DFT results

Crystal, Space group, Case, observed, Method, Remark, Result
GeSb2SeTe3, -, sheet, -, PBE, -, theoretical maximum bandgap in the neighbourhood of the Fermi energy 0.732 eV; theoretical energy of the lowest unoccupied state relative to the highest occupied state 0.732 eV
(1 1 0) zinc-blende BP surface, -, 6.4 Å thick film, -, PBEsol, -, valence band maximum below the vacuum level 5.77 eV
Sn2Si6C7Ge, P3m1, -, -, MACE-MPA-0 (machine-learned potential), -, ΔHf 0.22 eV per atom
trigonal Al2SrSi2, "P-3m1, No. 164", -, -, PBEsol, -, density of electronic states g(E) within roughly 0.4 eV on either side of the Fermi level 0.158 states/eV per atom
monoclinic GaInSe2, "Cm, No. 8", -, -, r2SCAN, -, electron band mass 0.12 m₀
monoclinic WBaO4, "C2/c, No. 15", -, -, r2SCAN, -, lattice parameter a 7.994 Å; cell parameter along the b axis 12.66 Å; c lattice constant 5.653 Å
CdPbSSe, R3m, -, -, HSE06@PBE, -, theoretical band-gap energy 1.05 eV
cubic PdSe2, -, "silver-on-palladium substitution (AgPd), 1 in every 8 substituted", -, PW91, -, density of electronic states g(E) within roughly 0.4 eV on either side of the Fermi level 0.539 states/eV per atom
orthorhombic W3V, "Cmmm, No. 65", -, -, PBEsol, -, ΔHf -0.06 eV per atom
(10-11) trigonal PtAs2 surface, "P-3m1, No. 164", 15.7 Å thick film, -, PBE, -, surface energy per unit area 0.48 J/m2
tetragonal Al4Sr, "I4/mmm, No. 139", "indium-on-aluminum substitution (InAl) (4-fold site), 1 in every 20 substituted", -, PET-OMat-S (machine-learned potential), -, substitutional energy 0.06 eV
rhombohedral AlGa4P2As3, "R3m, No. 160", -, -, LDA, -, softest optical mode frequency at q = 0 (negative if unstable) 49.54 cm-1
stishovite (SiO2), -, "(1 0 0) facet, 8.4 Å thick film", SiO2 (amorphous): electron affinity = 0.9 eV (298 K), HSE06@PBE, -, electron affinity (EA) 3.51 eV
Ta2W2TiC5, I4/mmm, -, -, r2SCAN, -, density of electronic states g(E) within roughly 0.2 eV on either side of the Fermi level 0.354 states/eV per atom
hexagonal Hf2MoC3, "P6_3mc, No. 186", "nitrogen-on-carbon substitution (NC) (next to 1 Hf and 3 Mo), 5.56% N doping", -, PBEsol, -, lattice parameter a 3.546 Å; c lattice constant 15.73 Å; average distance from the dopant site to its 4 nearest neighbors 2.084 Å; volumetric strain based on volume per atom -0.077 %
MnNb2, -, "thin film exposing the (0001) face, ~11 Å thick ({111} of the parent cubic lattice), outermost Nb replaced by Zr", -, PBE, -, average nearest-neighbor distance ⟨dNN⟩ 2.658 Å; distance between the outermost atomic planes 10.58 Å; dNN between a substituted site and the rest of the film 2.794 Å
CdI2-type MgBr2, P-3m1, "sheet, 1 layer", -, PBE+D2, doubtful: it includes the strain energy of another functional's geometry, ΔHf -1.64 eV per atom
tetragonal Ni3Fe2Ru, "P4/mmm, No. 123", -, -, PBEsol, -, density of electronic states g(E) within roughly 0.4 eV on either side of the Fermi level 1.052 states/eV per atom; spin polarization P close to the Fermi level -22.07 %; largest local magnetic moment (spin contribution) 2.642 μB
monoclinic In2Sc2YN5, "Cm, No. 8", "neutral vacancy on the nitrogen sublattice (VN) (next to 1 In, 3 Sc and 2 Y), 30-atom supercell, referenced to the pure elements", -, TPSS, doubtful: it includes the strain energy of another functional's geometry, defect formation energy 3.37 eV
TaNbC2, P-6m2, "(11-20) surface, 7.5 Å film", -, r2SCAN, -, workfunction 3.82 eV
Sn3GeSi2N8, Imm2, "neutral N vacancy (next to 1 Ge, 1 Si and 2 Sn), 28-atom cell, from the pure elements", -, PBEsol, -, defect formation energy 1.80 eV
rhombohedral Al2InScO6, "R3, No. 146", -, -, PBEsol, doubtful, directional harmonic mean hole mass ⟨1/mh*⟩⁻¹ 2.224 m₀
rhombohedral Ni3S2, "R32, No. 155", -, "a = 5.746, c = 7.134 Å (heazelwoodite, rhombohedral), density = 5.82 g/cm³ (heazlewoodite, measured specific gravity, natural mineral)", PBE, -, lattice parameter a 5.725 Å; c lattice constant 7.131 Å; ρ_calc 5.912 g cm⁻³; average nearest-neighbor distance ⟨dNN⟩ 2.255 Å; min. internuclear distance 2.255 Å
GaNbC2, P63mc, "(10-10) surface, 14.9 Å film", -, PBE, -, surface energy per unit area 1.64 J/m2
monoclinic PtHfSSe3, "Cm, No. 8", "2D form, layer count 4", -, PBE+D3(BJ), -, electron band mass 0.44 m₀
orthorhombic MoW2TaSe8, "Pmm2, No. 25", -, -, PBE+D3(BJ), -, lattice parameter a 3.318 Å; cell parameter along the b axis 12.65 Å; c lattice constant 5.752 Å
rhombohedral SnZn2GeO6, "R3, No. 146", "neutral zinc-on-germanium antisite (ZnGe), periodic cell with 40 atoms", -, PBEsol, -, M_tot per cell 1.986 μB; largest local magnetic moment (spin contribution) 0.145 μB
trigonal ZnBeO2, "P3m1, No. 156", "cadmium-on-zinc substitution (CdZn), 1 in every 9 substituted", -, PBE, -, lattice parameter a 2.987 Å; c lattice constant 5.066 Å; average distance from the dopant site to its 4 nearest neighbors 2.129 Å; volumetric strain based on volume per atom 2.099 %
(11-20) rhombohedral Al2Ru4TaTi surface, "R-3m, No. 166", 10.7 Å thick film, -, PBEsol, -, workfunction 4.65 eV
WTaTe4, P-6m2, "Sb substituting for W, 1 in 4", -, PBE, doubtful: it includes the strain energy of another functional's geometry, substitutional energy 2.14 eV
LuOs2Si2, I4/mmm, -, -, PBE, doubtful: it includes the strain energy of another functional's geometry, ΔHf -0.62 eV per atom
monoclinic Al2Sc3N5, "C2/m, No. 12", "neutral aluminum-on-scandium antisite (AlSc) (site 1 of 2), periodic cell with 30 atoms", -, PBEsol, -, average outward relaxation of the first-neighbor shell around the defect -0.073 Å; max. displacement of host atoms 0.089 Å